the gas-phase ion-pair formation e⁻ + HfPhCl3 → HfCl3⁺ + Ph⁻ + e⁻ by B2GP-PLYP-D3(BJ)//ωB97X-D3(BJ) (remark: not checked against measurements) → thermochemical threshold energy at 0 K 10.68 eV
electron-attachment-induced cleavage of vapor-phase GeH2(GeH3) into neutral GeH(GeH3) and the atomic hydrogen anion by PBE0-D3(BJ)//ωB97X-D3(BJ) (remark: not checked against measurements) → thermochemical threshold energy at 0 K 1.91 eV
the gas-phase ion-pair formation e⁻ + AsCl2(SMe) → AsCl2⁺ + SMe⁻ + e⁻ by CCSD(T)//ωB97X-D3(BJ) (remark: not checked against measurements) → thermochemical threshold energy at 0 K 9.30 eV
electron-attachment-induced cleavage of vapor-phase XeF2 into neutral XeF and the atomic fluorine anion by B2GP-PLYP-D3(BJ)//ωB97X-D3(BJ) (remark: not checked against measurements) → thermochemical threshold energy at 0 K -1.02 eV